Computed values

| Crystal | Space group | System | Theory | Remark | Result |
|---|---|---|---|---|---|
| PdAu7Ag4 | P-1 | Ag(Au)⁰ (site 4 of 4), 24-atom host supercell, chemical potentials taken from the elemental phases | PET-OMAD-S (machine-learned potential) | - | formation energy -0.02 eV |
| Pt7AlGe2 | I4/mmm | - | hybrid DFT (HSE06) | - | density of states within about 0.2 eV of the Fermi level 0.333 states/eV per atom |
| LaCu3Ga4 | P4/mmm | neutral Cu vacancy (5-fold site), 32-atom cell | DFT (r2SCAN) | - | density of states within about 0.4 eV of the Fermi level 0.411 states/eV per atom |
| Y5Ru2O12 | C2/m | Fe substituting for Ru, 1 in 4 | DFT (r2SCAN) | doubtful: two programs disagree under PBEsol | net spin moment of the cell 12 μB; largest spin moment on one atom 3.265 μB |
| beta′-Mg9Si5 | - | Ga(Si) (site 2 of 3), substitution level 1/10 | r²SCAN+SOC | - | density of states within about 0.4 eV of the Fermi level 0.197 states/eV per atom |
| Fe2NiAl3 | P4/mmm | In(Al) (next to 6 Al and 8 Fe), substitution level 1/12 | DFT (PBEsol) | - | density of states within about 0.4 eV of the Fermi level 0.834 states/eV per atom; spin polarisation near the Fermi level -35.24 %; net spin moment of the cell 3.257 μB; largest spin moment on one atom 0.444 μB |
| Ni2SnTe2 | P63/mmc | - | MACE-MPA-0 (machine-learned potential) | doubtful: it includes the strain energy of another functional's geometry | formation energy -0.26 eV/atom |
| MgPtPdGe | F-43m | (110) slab, 4.4 Å thick layer | DFT (r2SCAN) | - | surface energy 0.82 J/m2 |